OsSbSe in P21/c, (001) surface by r²SCAN+rVV10 -> surface energy 1.5 J/m²
Ti2SiC(10-12) surface in P6_3/mmc, #194 by r2SCAN -> surface energy 2.4 J/m²